DFT results

RbCr5S8 (space group C2/m) by PBEsol → mean distance from Cr to its 6 nearest neighbours 2.387 Å
TiCrP8 (space group C2) by r²SCAN (remark: doubtful) → mean distance from Cr to its 6 nearest neighbours 2.391 Å, mean distance from Ti to its 6 nearest neighbours 2.458 Å
CrP4 (space group C2/c) by r²SCAN → mean distance from Cr to its 6 nearest neighbours 2.318 Å